First-principles data

Q: What does DFT-r2SCAN give for Li2SiO3(110) (Cmc21, orthorhombic) (14.0 Å thick film)?
A: The average nearest-neighbor distance ⟨d_NN⟩ is 1.702 Å, the film thickness measured between the outermost atomic centers is 13.88 Å and the minimum nearest-neighbour distance is 1.566 Å.

Task: estimate the DFT-r2SCAN result for InAgAu2(100) (I-4m2, tetragonal) (4.1 Å thick film).
Answer: average nearest-neighbor distance ⟨d_NN⟩ 2.817 Å, film thickness measured between the outermost atomic centers 2.716 Å and minimum nearest-neighbour distance 2.757 Å